DFT results

At the HSE06 level, a substitutional Mo atom in germanium-I (chemical potentials referenced to the elemental phases) (remark: an unsure finite-size correction; a hybrid suits this metal reservoir poorly; not checked against measurements) shows an energy of defect formation with the Fermi level at the gap centre of 2.77 eV, a most stable charge state with the Fermi level at midgap of 0.00 e, a defect formation energy ΔH_D,q (q = 0, E_F = E_V) of 2.77 eV and a defect formation energy ΔH_D,q (q = -1, E_F = E_V) of 3.47 eV.